* NiSnSb in R-3m, (0001) surface, 14.1 Å film: r2SCAN meta-GGA surface energy γ 0.40 J/m²
* RhAsP in P21, (001) surface, 13.7 Å film: rev-vdW-DF2 (remark: doubtful: it includes the strain energy of another functional's geometry) surface energy γ 1.36 J/m²
* Pt6Cu5Al in Cmmm, (010)-oriented surface, d_slab = 17.6 Å: DFT (PBEsol) surface energy γ 2.10 J/m²
* SrRh2Ga2 in Fddd, (010)-oriented surface, d_slab = 5.2 Å: GAM surface energy γ 0.98 J/m²
* scheelite YNbO4, (101)-oriented surface, d_slab = 9.3 Å: r2SCAN meta-GGA surface energy γ 1.22 J/m²
* VWPd4 in P4/mmm, (101) surface, 10.6 Å film: DFT (PBEsol) surface energy γ 2.43 J/m²
* ScAgGa in Immm, (100)-oriented surface, d_slab = 8.9 Å: SevenNet-0 (machine-learned potential) surface energy γ 1.08 J/m²
* Nb4Ru5Ni in C2/m, (100) surface, 13.4 Å film: SG4 (remark: doubtful: it includes the strain energy of another functional's geometry) surface energy γ 3.03 J/m²
* Ca3RhCu in Pmmn, (001)-oriented surface, d_slab = 12.9 Å: r²SCAN+SOC (remark: doubtful: it includes the strain energy of another functional's geometry) surface energy γ 0.64 J/m²
* YZrCo2 in P4/mmm, (110) surface, 6.8 Å film: DFT (PBEsol) surface energy γ 1.59 J/m²
* Y2ZnAl in Fm-3m, (110)-oriented surface, d_slab = 10.0 Å: HISS (remark: doubtful: it includes the strain energy of another functional's geometry) surface energy γ 1.24 J/m²
* Zr2N in I4_1/amd, (001)-oriented surface, d_slab = 9.5 Å: HSE06 hybrid DFT (remark: doubtful: it includes the strain energy of another functional's geometry) surface energy γ 1.88 J/m²